First-principles data

Compound  Space group  Method  Remark  Result  lab value
zinc-blende SrO  -  LDA  -  calculated band gap 2.43 eV  SrO (Fm-3m): band gap = 5.8 eV
triclinic YVS4  P-1, No. 2  BEEF-vdW  doubtful  harmonic average of the effective mass of holes over crystal directions 2.296 m_0  -
YPt5Al2  I4/mmm  PBEsol  -  mean atomic volume 15.5 Å3/atom  -
tetragonal Rh2ZnB2  I4/mmm, No. 139  PBEsol  -  bulk modulus 222 GPa  -
monoclinic PbSi3O8  P2/m, No. 10  HSE06  -  calculated band gap 2.87 eV  -
TiNbAlC  P63mc  HSE06  doubtful: it includes the strain energy of another functional's geometry  energy difference ΔE with respect to the P-6m2 phase 1.29 meV per atom  -
monoclinic HfZr3O8  P2/m, No. 10  PET-OMat-S (machine-learned potential)  without LO-TO splitting  maximum zone-center phonon frequency (no LO-TO splitting) 754 1/cm  -
cubic TiCuZnIn  F-43m, No. 216  PBEsol  -  direction-averaged ω_p 3.441 eV; direction-averaged ρλ 15.93 10⁻¹⁶ Ω m²; Poisson's ratio ν_H in the Hill approximation 0.348; v_L (polycrystal) 4.675 km/s; polycrystalline transverse sound velocity 2.259 km/s; elastic Debye temperature θ_D 303.8 K  -